First-principles data

Compound  Space group  Case  Functional  Remark  Result
monoclinic hafnium dioxide  -  Ti(Hf) center  HSE  -  transition level above valence band (+1/0) 0.31 eV; transition level below conduction band (+1/0) 5.38 eV; transition level above valence band (0/-1) 3.74 eV; transition level below conduction band (0/-1) 1.95 eV; transition level above valence band (-1/-2) 5.31 eV; transition level below conduction band (-1/-2) 0.38 eV
AgCu2PS4  Pmn21, no. 31  substitutional Nd on the Ag site  r2SCAN with HSE06 band edges  further charges may be stable; 4f levels left out  transition level above valence band (+2/0) 1.16 eV; transition level below conduction band (+2/0) 1.26 eV
LaGaOS₂  Pbcm  Zr(La) center  HSE  -  transition level above valence band (+1/0) 1.87 eV; transition level below conduction band (+1/0) 1.17 eV; transition level above valence band (0/-1) 2.51 eV; transition level below conduction band (0/-1) 0.53 eV
CuAuSe₄  P2₁/m  Br(Se) center, crystallographic site 2e, x/a = 0.65, y/b = 0.25, z/c = 0.07  r2SCAN with HSE06 band edges  further charges may be stable  transition level above valence band (+1/0) 0.47 eV; transition level below conduction band (+1/0) 0.02 eV
RuMo₂Se₄  P1̄  F(Se) center, lattice site 2i, frac. coords [0.28, 0.79, 0.78]  r2SCAN with HSE06 band edges  -  transition level above valence band (+1/0) 0.65 eV; transition level below conduction band (+1/0) 0.26 eV
Mg₃HgS₄  Pmn2₁  Al(Mg) center, site at 0 0.17 0, multiplicity 2, Wyckoff letter a  r2SCAN with HSE06 band edges  further charges may be stable  transition level above valence band (+1/0) 2.77 eV; transition level below conduction band (+1/0) 0.45 eV
luzonite-type InGa₃P₄  -  P(In) center  HSE  further charges may be stable  transition level above valence band (+2/0) 1.25 eV; transition level below conduction band (+2/0) 0.79 eV; transition level above valence band (0/-1) 2.04 eV; transition level below conduction band (0/-1) 0.00 eV
Ba₈Al₁₀O₅(BO₃)₁₂  P1̄  V(O) center, lattice site 2i, frac. coords [0.32, 0.29, 0.09]  DD-RSH-CAM  further charges may be stable  transition level above valence band (+2/0) 4.81 eV; transition level below conduction band (+2/0) 3.83 eV; transition level above valence band (0/-1) 7.81 eV; transition level below conduction band (0/-1) 0.83 eV
LaV₃O₉  P2₁/m  vanadium self-interstitial  HSE  -  transition level above valence band (+1/0) 2.97 eV; transition level below conduction band (+1/0) 1.23 eV
wolframite-type MgMoO4  P2/c  interstitial H  DD-RSH-CAM  further charges may be stable  transition level above valence band (+1/0) 3.86 eV; transition level below conduction band (+1/0) 1.19 eV
GaAl₃O₆  R3̄  Si(Al) center, Wyckoff position 6c at (0, 0, 0.32)  DD-RSH-CAM  -  transition level above valence band (+1/-1) 7.68 eV; transition level below conduction band (+1/-1) 1.04 eV
CdZnS2  Pna21  S on Cd's site  r2SCAN with HSE06 band edges  -  transition level above valence band (+2/+1) 0.21 eV; transition level below conduction band (+2/+1) 2.48 eV; transition level above valence band (+1/0) 0.70 eV; transition level below conduction band (+1/0) 1.98 eV; transition level above valence band (0/-1) 1.74 eV; transition level below conduction band (0/-1) 0.95 eV
Li₃BS₃ (lithium orthothioborate)  Pnma  V(Li) center, Wyckoff 8d, x = 0.17, y = 0.51, z = 0.6  HSE  further charges may be stable  transition level above valence band (0/-1) 0.74 eV; transition level below conduction band (0/-1) 3.39 eV
AgScSe2  P-3m1  interstitial H  r2SCAN with HSE06 band edges  -  transition level above valence band (+1/-1) 0.74 eV; transition level below conduction band (+1/-1) 0.77 eV
Ga₂Te₅ (digallium pentatelluride)  Cmc2₁  As(Te) center, site at 0 0.24 0.27, multiplicity 4, Wyckoff letter a  DD-RSH-CAM  further charges may be stable  transition level above valence band (+1/-1) 0.14 eV; transition level below conduction band (+1/-1) 1.14 eV
AgMgAsO₄  I4̄  Si(As) center  r2SCAN with HSE06 band edges  further charges may be stable  transition level above valence band (0/-1) 2.05 eV; transition level below conduction band (0/-1) 1.47 eV
fluorite cerium(IV) oxide  -  Hᵢ center  HSE  -  transition level above valence band (+1/0) 2.89 eV; transition level below conduction band (+1/0) 0.62 eV
ErCuS2  Pnma, no. 62  Er-on-Cu antisite  DD-RSH-CAM  4f levels left out  transition level above valence band (-1/-2) 3.03 eV; transition level below conduction band (-1/-2) 0.02 eV
CdSe (cadmium(II) selenide)  P6₃mc  In(Cd) center, on the 2b lattice site, (x, y, z) = (1/3, 2/3, 0.25)  r2SCAN+rVV10 with HSE06 band edges  -  transition level above valence band (+1/0) 1.54 eV; transition level below conduction band (+1/0) 0.02 eV
CdGeAsP  I2₁2₁2₁  Li(Cd) center  r2SCAN with HSE06 band edges  -  transition level above valence band (0/-1) 0.02 eV; transition level below conduction band (0/-1) 1.03 eV
PdGeSeS₂  C2/m  Al(Ge) center  r2SCAN+rVV10 with HSE06 band edges  -  transition level above valence band (0/-1) 0.14 eV; transition level below conduction band (0/-1) 1.91 eV
α-quartz silicon dioxide  -  nearest-neighbor As(Si)–As(Si) pair  PBE0  the host may rearrange around As_Si–As_Si(0)  transition level above valence band (+2/0) 3.22 eV
Nb₂Pd₃Se₈  Pbam  V(Nb) center  HSE  -  transition level above valence band (+1/0) 0.57 eV; transition level below conduction band (+1/0) 0.43 eV; transition level above valence band (0/-1) 0.75 eV; transition level below conduction band (0/-1) 0.25 eV
NaAlSiO4  Pca21  F on O's site, site 4a at -0.01 0.62 0.71  HSE  -  transition level above valence band (+1/-1) 5.12 eV; transition level below conduction band (+1/-1) 1.41 eV
trigonal potassium fluorogermanate  -  Hᵢ center  DD-RSH-CAM  -  transition level above valence band (+1/-1) 9.63 eV; transition level below conduction band (+1/-1) 3.84 eV
FrSc(SeO₄)₂  P3̄  V(O) center, Wyckoff position 2d (1/3, 2/3, 0.13)  HSE  further charges may be stable  transition level above valence band (+2/+1) 0.87 eV; transition level below conduction band (+2/+1) 5.35 eV; transition level above valence band (+1/0) 1.39 eV; transition level below conduction band (+1/0) 4.82 eV
Cd2ZnTe3  Cc  interstitial H  HSE  -  transition level above valence band (+1/-1) 1.14 eV; transition level below conduction band (+1/-1) 0.63 eV
SrZnPF  P4/nmm  Fe(Zn) center  r2SCAN with HSE06 band edges  -  transition level above valence band (+1/0) 0.76 eV; transition level below conduction band (+1/0) 0.95 eV; transition level above valence band (0/-1) 1.37 eV; transition level below conduction band (0/-1) 0.34 eV
SnTaO₃  C2  F(O) center, Wyckoff position 4c at (0.15, 0.63, 0.34)  r2SCAN with HSE06 band edges  further charges may be stable; Its formation energy is below zero at every Fermi level, so either the crystal takes up this defect in bulk, or a competing phase that would limit it isn't listed  transition level above valence band (+1/0) 0.06 eV; transition level below conduction band (+1/0) 0.00 eV
Na2PtH6  Fm-3m  Pt vacancy  HSE  further charges may be stable  transition level above valence band (+2/0) 3.48 eV; transition level below conduction band (+2/0) 1.12 eV
RuSe₂ (ruthenium diselenide)  Pa3̄  O(Se) center  HSE  further charges may be stable  transition level above valence band (+3/0) 0.07 eV; transition level below conduction band (+3/0) 1.19 eV
cubic strontium titanium oxide  Pm3̄m  Srᵢ center  HSE  further charges may be stable; The perfect crystal gains by a distortion that a defect or a carrier set off in another calculation, so it is probably unstable at 0 K, and these numbers are for the undistorted form  transition level above valence band (+2/+1) 3.34 eV; transition level below conduction band (+2/+1) 0.00 eV; transition level above valence band (+1/0) 3.34 eV; transition level below conduction band (+1/0) 0.00 eV